Calculated properties

RuGe₂ (No. 12) was studied in DFT (LDA) (remark: doubtful: it includes the strain energy of another functional's geometry), where its formation enthalpy equals -0.3 eV/atom.